Calculated properties

formula & symmetry & system & theory & remark & result & expt. \\
\hline
B2 CoAl & Pm-3m & - & DFT-r2SCAN & - & a-axis length 2.821 angstrom & a = 2.863 Å (B2) \\
In2GaP2As & P3m1 & (11-20) surface, 6.2 Å film & SevenNet-0 (machine-learned potential) & - & surface energy 0.49 J m-2 & - \\
Pb5Se3Te2 & C2/m & (100) surface, 12.7 Å film & HSE06@PBE & - & ionization potential (IP) 5.06 eV & - \\
MgO & - & (001)-oriented surface, 12.6 Å film & HSE03 & - & computed minimum direct band gap 4.744 eV & bulk MgO (magnesia, Fm-3m): band gap = 7.8 eV \\
Ba4HfSnPb2O12 & I4/mmm & - & MACE-MPA-0+D3(BJ) (machine-learned potential) & doubtful: the cell and its end members may not have kept one structure & formation energy referenced to the P4/mmm phases of Ba$_2$HfPbO$_6$ and Ba$_2$SnPbO$_6$ -6.013 meV per atom & - \\
SrCaTi$_2$O$_6$ & I-42m & - & rSCAN & doubtful: it includes the strain energy of another functional's geometry & formation energy referenced to the I4/mcm phases of CaTiO$_3$ and SrTiO$_3$ 7.868 meV per atom & - \\
AgAl & P-6m2 & - & DFT (LDA) & - & DOS near E$_F$ (about ±0.4 eV) 0.236 states/eV per atom & - \\
CdHgZnTe$_3$ & - & (010) thin film, about 9 Å thick ({100} on the underlying tetragonal axes), with S for the outermost Te & HSE06@PBE & - & computed minimum direct band gap 1.241 eV & - \\
La$_4$Ru$_2$MnFeSi$_4$ & I-42m & - & MACE-MPA-0 (machine-learned potential) & - & volume 21.1 Å3/atom & - \\
MoGeSi & I4mm & (110)-oriented surface, 11.5 Å film & DFT-PBEsol & - & work function Φ 4.27 eV & - \\
Ge$_3$Sn & P2$_1$/m & (010)-oriented surface, 6.2 Å film, hydrogen-capped & vdW-DF2 & - & CBM depth below vacuum 3.68 eV & - \\
In$_6$Ga$_6$AsP$_2$Sb$_9$ & P1 & - & DFT-r2SCAN & - & formation energy referenced to the Cm phases of In$_2$Ga$_2$AsSb$_3$ and In$_2$Ga$_2$PSb$_3$ 0.226 meV per atom & - \\